First-principles data

Crystal & Symmetry & Case & Method & Remark & Result & lab value \\
\hline
3R-MoS2 & R3m & sheet, 2 layers & revPBE & doubtful & electron affinity χ 4.11 eV & MoS2 (P63/mmc): electron affinity 4 eV \\
GaP (gallium monophosphide) & R$\bar{3}$m & (0001) surface, 6.4-Å-thick slab & HSE06@PBE & - & E$_{vac}$ − E$_{VBM}$ 5.32 eV & GaP (F-43m): ionisation energy 6.05 eV \\
TiMoS2Se2 & P3m1 & - & r2SCAN+rVV10 & - & D(E) averaged from about 0.4 eV below to about 0.4 eV above E$_F$ 0.203 states/eV per atom & - \\
ThTe$_3$ (thorium tritelluride) & P2$_1$/m & - & r2SCAN+D3(BJ) & doubtful: differences from other cells or methods may come from unequal k-meshes, smearings or other settings & directionally averaged hole effective mass (harmonic mean) 0.808 m0 & - \\
GeSi$_7$ & R3 & neutral native germanium interstitial (Ge$_\text{i}$), simulation box of 32 atoms & PBE & - & max. displacement of host atoms 1.061 Å & - \\
AlInCdO$_4$ & R3m & - & PBE+D3 & - & CBM effective mass 0.22 m0 & - \\
InHg & R$\bar{3}$m & zinc dopant on an indium site (ZnIn), biaxial ε$_∥$ = +2.4% on (0001), doping level 1/16 & r2SCAN+D3(BJ) & - & substitution energy E$_{sub}$ 0.45 eV & - \\
AgLi$_3$ & P6$_3$/mmc & (0001) surface, 9.3-Å-thick slab & PBEsol & - & vacuum work function 3.46 eV & - \\
HfTiO4 & P2/c & (001) surface, 5.1 Å film & PBE & - & theoretical band gap 2.90 eV & HfTiO4 (orthorhombic, Pbcn): optical gap 3.42 eV (film, as deposited, indirect allowed transition, XPS Hf:Ti 0.48:0.52, optical absorption) \\
WS$_2$ (tungsten(IV) sulfide) & - & neutral sulfur-on-tungsten antisite (SW) in a sheet, simulation box of 36 atoms & LDA & - & theoretical width of the largest electronic gap close to E$_F$ 0.628 eV; theoretical energy gap between occupied and unoccupied states 0.456 eV & - \\
2H-carborundum & - & (10$\bar{1}$0) surface, hydrogen-terminated film, 10.6 Å thick & PBE & doubtful: it includes the strain energy of another functional's geometry & γ (relative to bulk and molecular H$_2$) -0.030 J m⁻² & - \\
HfS$_2$ (hafnium(IV) sulfide) & - & neutral vacant hafnium site (VHf) in a sheet, 36-site supercell, μ_S at the S-rich limit & PBE & doubtful: it includes the strain energy of another functional's geometry & energy of formation 4.32 eV & - \\